- mono-H-terminated Si(111), one H per top-layer Si, etch step (*Si)2Si(OH)2 + OH(g) → (*Si)Si(OH)3 + *Si• (OH• breaking the Si-Si back bond; once the site has reacted with 1 H2O), 1.15 nm² cell: r²SCAN+rVV10 (remark: the path was followed in a higher electronic state) bond length of the newly formed Si–O bond in the product state 1.64 Å
- Si0.5Ge0.5(100)-(2×1), with one H on each dimer atom, etch step (*Ge)(*GeH)(*Si)Si(OH) + H2O(g) + H2O(g) → (*Ge)(*Si)Si(OH)2 + *GeH2 + H2O(g) (H2O breaking the Si-Ge dimer bond, with a second H2O as the proton's relay), at the Si that starts bonded to O at 1.66, Si at 2.36, Ge at 2.40 and Ge at 2.46 Å, whose 2.46 Å bond breaks, 1.22 nm² cell: r²SCAN+rVV10 (remark: one random arrangement of the alloy) d(Si–O) of the new bond in the product 1.64 Å, d(Ge–H) of the new bond in the product 1.53 Å
- amorphous InGaZnO4 with a surface OH concentration of 6.9 per nm², reaction O-SiCl3* + H2O → O-SiCl2(OH)* + HCl (co-reactant's ligand exchange; following O-H* + SiCl4 → O-SiCl3* + HCl; the grafted Si is bonded to one O of the surface), 1.16 nm² cell: r²SCAN+rVV10 (remark: one patch of a glass that a learned potential made) d(Si-O) of the new bond, product 1.63 Å, d(H-O) of the new bond, product 0.97 Å
- β-Si3N4(0001) surface with 6.0 Si-H and 6.0 NH groups per nm², etch step (*N)2(*NH)SiH + H2O(g) → (*N)2(*NH)Si(OH) + H2(g) (H2O replacing H), 1.50 nm² cell: r²SCAN+rVV10 d(Si–O) of the new bond in the product 1.66 Å